DFT results

CrWCl6 (R3) was studied in r2SCAN, where its r2SCAN-calculated anisotropy field Ba equals 18.6 T, its r2SCAN-calculated hardness parameter √(K/(μ₀M_s²)) equals 5.16, its magnetic energy product limit calculated with r²SCAN equals 24 kJ/m³ and its magnetization μ_0M (r2SCAN) equals 0.35 T.